Computed values

With DFT (r2SCAN), we obtain for Ni impurity in Hf (hafnium) (space group P6_3/mmc) (remark: this method missed its lab check; this route is in doubt) an activation energy for interstitial diffusion at equilibrium, referenced to the most stable site of 0.82 eV.
Calculations on gaseous SeMeCl (name: chloro(methyl)selenium) with binary-encounter-Bethe (BEB) theory on G0W0 levels//ωB97X-D3(BJ) (remark: not checked against measurements) yield a total electron impact ionisation cross-section at 70 eV of 11.1 Å², a total electron impact ionisation cross-section at 100 eV of 10.5 Å², a total electron impact ionisation cross-section at 200 eV of 7.93 Å², a total electron impact ionisation cross-section at 500 eV of 4.47 Å² and a total electron impact ionisation cross-section at 1000 eV of 2.66 Å².
With BEEF-vdW + harmonic transition-state theory on rescaled rev-vdW-DF2 geometries and vibrations, we obtain for N penetration into Ru(10-11) (the most weakly bound atom of an adsorbed layer of 4.5 N atoms/nm² (3 per cell), with the others left on the surface, from its most stable site on the surface to that up to 2.15 Å deep) (remark: not checked against measurements) a log10 k (k in s⁻¹) at 200 °C of -5.4, a log10 k (k in s⁻¹) at 300 °C of -2.2 and a log10 k (k in s⁻¹) at 400 °C of 0.1.
With RPBE//rev-vdW-DF2, we obtain for the reaction Rh(EtCp)(cod)* + O* → Rh(EtCp)* + cyclo[CH(O)CH2CH2CHCHCH2CH2CH]* on Rh(100) (cod: 1,5-cyclooctadiene) (remark: this method puts whole depositions too far uphill; an adsorbed state has a lower form, perhaps behind a barrier) a ΔE_rxn (species adsorbed separately) of -0.90 eV.
With HSE06 on r2SCAN geometries, we obtain for Si-site Mn impurity at the 30-degree Shockley partial dislocation in Si (silicon) (space group Fd-3m) (Burgers vector 1/6⟨112⟩, line along ⟨110⟩, glide plane (111), core structure: glide set, with its core atoms paired along the line, one defect per 15.4 Å of line) (remark: not checked against measurements) an equilibrium charge state q at the dislocation core for EF = E_VBM + Eg/2 of -1 e, a ground-state charge of the defect in bulk material away from the dislocation, EF at the middle of the band gap of 0.00 e, a core-site defect level (0/-1) above bulk Ev of 0.49 eV, a charge transition level ε(+1/0) in the bulk, relative to the VBM of 0.26 eV, a charge transition level ε(0/-1) in the bulk, relative to the VBM of 0.61 eV and a charge transition level ε(-1/-2) in the bulk, relative to the VBM of 1.00 eV.
With r2SCAN+rVV10, we obtain for initially bare bixbyite Y2O3(111), after adsorbing 9.3 HBr per nm² (1.94 nm² cell) (remark: a rebuilt layer, which a real surface needn't reach) a mean net atomic charge (Bader) before modification, surface Y that gains 1 added Br neighbors of 2.20 e, a mean net atomic charge (Bader) after modification, surface Y with 1 added Br neighbors of 2.21 e, an initial mean bond distance to back-bonded O neighbours, intact bonds, for surface Y that takes up 1 added Br of 2.287 Å and a mean bond distance from surface Y carrying 1 added Br to its back-bonded O neighbors, intact bonds, after modification of 2.323 Å.
With HISS, we obtain for C incorporated on the La sublattice in hexagonal lanthanum oxide (space group P-3m1) (net spin 1 μB at charge -4 and 0 μB at charge -5) (remark: the same atoms are lower as another defect; an unsure charge correction; the host also self-traps holes; such values missed their lab check) an emission linewidth at 0 K for hole capture by the -5 charge state of 0.43 eV.
With r2SCAN+rVV10, we obtain for the reaction O-Ni(iPr-amd)* + N2H4 → O-Ni(NHNH2)* + HiPr-amd (co-reactant's ligand exchange; following O-H* + Ni(iPr-amd)2 → O-Ni(iPr-amd)* + HiPr-amd; the grafted Ni is bonded to one O and one OH of the surface; iPr-amd = N,N'-diisopropylacetamidinato) on α-cristobalite SiO2(101) with 4.9 single silanols per nm² (1.63 nm² cell) (remark: the reference surface isn't in its lowest form; the reference surface relaxed to a lower form; the surface rearranged as it relaxed) a R(H-N) in the transition-state geometry, new bond of 1.29 Å, a R(Ni-N) in the transition-state geometry, new bond of 1.84 Å, a R(N-H) in the transition-state geometry, bond broken of 1.28 Å, a TS bond length of the shorter of the two Ni–N bonds that are cleaved of 1.91 Å, a TS bond length of the longer of the two Ni–N bonds that are cleaved of 2.94 Å and a lower bound on the imaginary vibrational wavenumber of the transition state of 1022 cm⁻¹.
With PW6B95-D3(BJ)//ωB97X-D3(BJ), we obtain for an intermediate of the gas-phase ligand exchange MoCp2Cl2 + AlH3 → MoHCpCl2 + AlH2Cp (singlet, with both the old and the new bonds) (remark: not checked against measurements) an enthalpy at 298 K with respect to the infinitely separated reactants of -7.3 kJ/mol.
Calculations on the reaction Br* + H* → HBr(g) (recombinative desorption) at the two atoms of one dimer (Ge-Br and Sn-H) on Cl/Ge(001)-(2×1), Cl-covered everywhere but the reaction site (2.56 nm² cell) with transition-state theory on HSE06-D3(BJ)//r2SCAN+rVV10 with a ωB97M-V cluster correction (remark: r2SCAN+rVV10 missed its lab check on barriers; the products lie above the transition state) yield a log10(k/s⁻¹) at 300 °C of -1.1, a log10(k/s⁻¹) at 400 °C of 1.0 and a log10(k/s⁻¹) at 500 °C of 2.6.
Calculations on dissolved Rh in IrO2 (space group P42/mnm) (rich limits set by the pure elements or spontaneous vacancies, ignoring other compounds) with optB86b-vdW on r2SCAN geometries (remark: not checked against measurements) yield an equilibrium activation energy for diffusion by the interstitial mechanism, relative to its most stable site (Ir-rich limit) of 5.37 eV and an equilibrium activation energy for diffusion by the interstitial mechanism, relative to its most stable site (O-rich limit) of 8.21 eV.
With rev-vdW-DF2, we obtain for the reaction Mo(C6H6)(CO)3* → Mo(CO)3* + C6H6* on Mo(110) precovered with 9.1 CO per nm² (1.75 nm² cell) (remark: this method missed its lab check on clean surfaces' barriers; only an estimate, as no saddle converged; the clean surface's value is doubtful) a difference in gas-referenced transition-state energy between the covered and clean surfaces (covered − clean) of 4.96 eV.
With dielectric-dependent range-separated hybrid r2SCAN, we obtain for adsorbed K atom (K_ad) on free-standing monolayer 1T-HfSe2 (remark: a shallow level, mostly set by the cell's size; depends on the cell's size; such values missed their lab check) an ε(+/0) − Ev of 1.50 eV, an Ec − ε(+/0) of 0.56 eV and a CTL (+1/0) w.r.t. vacuum of -4.99 eV.
With transition-state theory with Eckart tunneling on ωB97M-V//ωB97X-D3(BJ), we obtain for the gas-phase silylation Ni(CH2CHCH2)Cp + Si2Cl6 → Ni(SiCl3)Cp + SiCl3CH2CHCH2 (remark: not checked against measurements; needs a change of spin, so may be far slower; another path, which needs no crossing of spins, may set the rate; a far lower saddle may exist) a log10 of the per-collision reaction probability at 100 °C for the triplet pathway in the high-pressure limit of -16.8, a log10 of the per-collision reaction probability at 200 °C for the triplet pathway in the high-pressure limit of -14.4, a log10 of the per-collision reaction probability at 300 °C for the triplet pathway in the high-pressure limit of -12.8 and a log10 of the per-collision reaction probability at 400 °C for the triplet pathway in the high-pressure limit of -11.7.
Calculations on the band of the antisymmetric C-H stretch of CH3 bonded to Al (2 modes per cell) at the reacting site after the step O-H* + AlMe3 → O-AlMe2* + CH4 on hydroxylated m-HfO2(-111) with 2.3 terminal and 2.3 bridging OH groups per nm² (1.3 nm² cell) with rev-vdW-DF2 (remark: the product may have lower forms) yield an average bond length for the stretching mode of 1.105 Å.
Calculations on the N-B pair (N_i–B_Al) in AlN (aluminum nitride) (charge 0, spin 1/2, about Cs symmetry, nucleus: Al with 4 N at 1.88 to 1.91 Å, 4.21 Å from the atom with the most spin, mean of 2 alike) with PBEsol on HSE06 geometries yield a ²⁷Al quadrupolar coupling constant of 1.64 MHz and a spin density integrated over the atom's Voronoi cell of 0.004 electrons.
With r2SCAN on r2SCAN+rVV10 geometries, we obtain for a surface Ni atom (bonded to 9 Ni, and to Mo of the adsorbate; 0.1 Å below the adsorbate-free surface's top heavy atom) beside reacted MoO2Cl2 (split into ClMoO2 (on Ni) and Cl (on Ni)) on bare (111)-oriented nickel surface (coverage 1.20 per nm²) (remark: other products may be lower) a ground-state partial charge on Ni from Bader analysis of -0.27 e, a Bader charge of Ni with the core hole (hole charge included) of -0.07 e, a site-resolved Ni spin moment in the electronic ground state of 0.35 μB and a Ni atomic spin moment (core-hole state) of -0.01 μB.
Calculations on the reaction tmeda* → CH3N(CH3)CH2CH2* + N(CH3)2* on Al-terminated Ni2Al3(10-11) (tmeda: tetramethylethylenediamine) with RPBE//rev-vdW-DF2 yield an activation energy from the adsorbed reactant of 1.10 eV and an ETS relative to the gas-phase reactant of 0.92 eV.
With hybrid DFT (HSE06), we obtain for vacant O site near the junction of SiO2 with the (111) surface of Si (4.5 Å into the amorphous SiO2 from interface 1, at a site bonded to 2 Si) (remark: one site in one model; one charge is only metastable; this method missed its lab check; includes rebonding) a ΔQ between the relaxed geometries of charge states +2 and 0 of 11.9 amu^½ Å.
With PBEsol ΔSCF on r2SCAN+rVV10 geometries, we obtain for a Cl atom (in Cl2Si; bonded to Si, and to Al of the surface; Cl-Si 2.17 Å, Cl-surface Al 2.39 Å) of the adsorbed product of the step SiCl3* → SiCl2* + Cl* (earlier: Si2Cl6 dissociates at its bond to SiCl3; SiCl3 = trichlorosilyl) on bare (0001) surface of α-Al2O3 (coverage 0.73 per nm²) (remark: not checked against measurements; the product may have lower forms) a Cl 2p3/2 binding energy minus that of Cl bonded to Si in gaseous Si2Cl6 of -0.54 eV.
Calculations on a bilayer of GaSe-type GaInS2 (S-In-Ga-S from the bottom) on GaSe-type GaInS2 (S-Ga-In-S from the bottom) in AbbA BccB stacking (sites lettered from the bottom, anions in capitals) with HSE06 on r2SCAN+rVV10 geometries (remark: not checked against measurements) yield a calculated Eg of 2.48 eV.
With ωB97X-D3(BJ), we obtain for the activated complex of the gas-phase oxygen transfer Pt(PF3)3 + N2O → PtO(PF3)3 + N2 (triplet path, step 1 of 2) an imaginary-mode wavenumber (magnitude) of 680 cm⁻¹, a Pt–N distance for the extra bond between the two reactants of 3.37 Å, a Pt–N Mayer BO (additional inter-reactant bond) of 0.13, an overall charge on the first reactant's atoms by Hirshfeld (stockholder) partitioning of 0.18 e and a total spin population on the atoms of the first reactant of 1.59.
Calculations on a hexagonal wurtzite Al0.67Sc0.33N(0001) slab between the Ta-terminated (111) surfaces of two TaN electrodes shorted together (8 cation planes thick, ordered alloy with zigzag chains of the rarer cation, rock-salt TaN strained to fit the film, abrupt single-domain model, polarized from bottom to top, with one N vacancy in the outermost layer at the top interface, one per 55 Å², neutral cell, planes counted from the interface that the polarization points away from) with r2SCAN+rVV10 (remark: not checked against measurements; the electrode is strained by up to 5.4%; an electrode reconstructed) yield an energy shift of the bands in cation layer 1 upon defect formation (EF set to zero) of 0.00 eV, an energy shift of the bands in cation layer 2 upon defect formation (EF set to zero) of -0.01 eV, an energy shift of the bands in cation layer 3 upon defect formation (EF set to zero) of -0.03 eV, an energy shift of the bands in cation layer 4 upon defect formation (EF set to zero) of -0.04 eV, an energy shift of the bands in cation layer 5 upon defect formation (EF set to zero) of -0.05 eV and an energy shift of the bands in cation layer 6 upon defect formation (EF set to zero) of -0.08 eV.
Calculations on an isolated Y adatom on clean β-Mo2N(001) with transition-state theory on r2SCAN+rVV10 with rev-vdW-DF2's prefactor (remark: this method missed its lab check on barriers; the slab's magnetism may be an artefact) yield an adatom hop rate per path along the easy diffusion direction at 25 °C of 0.0062 s⁻¹, an adatom hop rate per path along the easy diffusion direction at 100 °C of 4.8 s⁻¹, an adatom hop rate per path along the easy diffusion direction at 250 °C of 9300 s⁻¹ and an adatom hop rate per path along the easy diffusion direction at 400 °C of 620000 s⁻¹.
Calculations on Ni(tmeda)Cl2 adsorbed on Al/Ni-terminated NiAl(110) precovered with 5.5 C2H5 per nm² (1.64 nm² cell, tmeda: tetramethylethylenediamine) with rev-vdW-DF2 (remark: the layer has a lower arrangement that the search missed; the search may have missed a lower arrangement of the layer) yield a smallest bond length between Cl of the adsorbate and Al of the surface of 2.42 Å, a smallest bond length between Cl of the adsorbate and Ni of the surface of 2.40 Å, a d(Ni–N) in the adsorbate of 2.07 Å, a d(C–N) in the adsorbate of 1.48 Å, a d_C–C of the adsorbed species of 1.51 Å and a largest Ni-Cl bond length inside the adsorbate of 2.26 Å.
Calculations on an unsupported (110) film with a thickness of 1.13 nm, made of CoSi2 (cobalt disilicide) (space group Fm-3m) (6 atomic layers, with 5 H atoms/nm² adsorbed in an ordered layer on the top face, 300 K, current along [1-10]) with PBEsol on rescaled r2SCAN geometries (remark: not checked against measurements) yield a ballistic conductance divided by width (Gb/W) of 9.86 G₀/nm, an area-normalized ballistic conductance of 0.678 ×10¹⁵ S/m², a ballistic conductance per unit area relative to bulk of 0.843, a σ/σ_bulk (same constant τ) of 0.618 and a fraction of the adsorbate-free film's ballistic conductance along the same lattice direction of 1.03.
With PBEsol on r2SCAN geometries, we obtain for Nb incorporated on the Ni sublattice in Ni2Si (dinickel silicide) (space group Pnma) (the lowest of the inequivalent sites) (remark: not checked against measurements) a heat of solution of niobium (references: bulk Nb and bulk Ni) of 1.11 eV.
With DFT (r2SCAN), we obtain for an extra Ta atom in amorphous Hf41Si11N48 (relaxed from the largest voids, mean over sites) (remark: this method missed its lab check; a learned potential made the glass; other atoms move most in some hops; single hops understate the barrier to diffusion) a lowest barrier for a single hop of 1.45 eV and a solution energy at the saddle point of the lowest-barrier hop, relative to bulk Ta of 2.37 eV.
Calculations on the formation of [TaOF3(OH)(H2O)]⁻ and H2O from [TaOF2(OH)2(H2O)]⁻ and HF in aqueous media with ωB97M-V/SMD//B3LYP-D4 with 12 explicit outer waters (remark: not checked against measurements, and ωB97M-V/SMD's mean absolute error on binding constants is 2.5 log units) yield a log_10 K (25 °C) of 6.5 and a standard free energy of reaction (ΔG°_r, 25 °C) of -36.9 kJ/mol.
With rev-vdW-DF2, we obtain for bilayer MgI2 in antiparallel alignment as it slides from the AbC AcB to the AbC BaC configuration (sites lettered from the bottom, anions in capitals) (remark: not checked against measurements; sensitive to the choice of valence shells) a shear domain-wall energy per unit length in the FK model of 0.435 eV/nm, an energy per unit length of a tensile strain soliton (FK model) of 0.715 eV/nm and a domain wall width w_tensile (FK model) of 5.33 nm.
Calculations on an In dangling bond (backed by two As and one O) near the interface of Al2O3 on In-terminated InAs(001) (0.7 Å into the InAs from interface 2, the lower cation-terminated (001) face of InAs against Al2O3, total charge +1, reaction: In-H → bare In + H in a nearby bond) with hybrid DFT (HSE06) (remark: one path at one site in one model; the atom ends bonded to another, not bare; may include a change elsewhere in the stack; not checked against measurements) yield a FS energy w.r.t. neutral passivated site + h⁺ at E_VBM(InAs) of -0.41 eV.
Calculations on the bimolecular gas-phase exchange TaH3(CH3O)2 + AlH3 → TaH4(CH3O) + AlH2(CH3O) with PW6B95-D3(BJ)//ωB97X-D3(BJ) (remark: not checked against measurements; the saddle lies below the separated products) yield an enthalpy of the singlet transition state relative to the separated reactants at 298 K of -89.9 kJ/mol.